Task: estimate the HSE06 result for the complex formed by a W-for-In substitution and F at an interstitial site in InGaZnO₄ in P2/m (Ga and Zn ordered in rows, charge +1, spin 1/2, on the In site with 6 O at a mean 2.19 Å, about Cs symmetry, nucleus: W with 6 O at 1.74 to 2.08 Å, part of the defect and with the most spin) (remark: transition-metal guests' couplings missed their lab check; sensitive to the k-mesh; much of the isotropic part may be the PAW potential's error; the PAW potential made test molecules' isotropic parts too large; the orbital term is left out, and may be large; the isotropic part lacks core polarization; in a test radical the isotropic part was over 25% off the all-electron value).
Answer: smallest-magnitude principal value of A(¹⁸³W) -98.1 MHz, tungsten-183 principal hyperfine parameter (middle by magnitude) -109 MHz and largest-magnitude principal value of the ¹⁸³W hyperfine tensor -206 MHz

Task: estimate the HSE06 result for S on O's site next to W on Hf's site in monoclinic HfO2 in P21/c (charge 0, spin 1, on the O site with 3 Hf at a mean 2.08 Å, about C1 symmetry, nucleus: W with 6 O at 2.07 to 2.18 Å and 1 S at 2.28 Å, part of the defect and with the most spin) (remark: transition-metal guests' couplings missed their lab check; much of the isotropic part may be the PAW potential's error; the PAW potential made test molecules' isotropic parts too large; the orbital term is left out, and may be large; the isotropic part lacks core polarization; in a test radical the isotropic part was over 25% off the all-electron value).
Answer: smallest-magnitude principal value of A(¹⁸³W) -142 MHz, tungsten-183 principal hyperfine parameter (middle by magnitude) -171 MHz and largest-magnitude principal value of the ¹⁸³W hyperfine tensor -174 MHz

Task: estimate the HSE06 result for a W-for-Ga substitution in β-Ga₂O₃ (charge +1, spin 1, on the Ga site with 6 O at a mean 2.00 Å, about C1 symmetry, nucleus: W with 6 O at 1.95 to 2.11 Å, part of the defect and with the most spin) (remark: transition-metal guests' couplings missed their lab check; much of the isotropic part may be the PAW potential's error; the PAW potential made test molecules' isotropic parts too large; the orbital term is left out, and may be large; the isotropic part lacks core polarization; in a test radical the isotropic part was over 25% off the all-electron value).
Answer: smallest-magnitude principal value of A(¹⁸³W) -118 MHz, tungsten-183 principal hyperfine parameter (middle by magnitude) -168 MHz and largest-magnitude principal value of the ¹⁸³W hyperfine tensor -170 MHz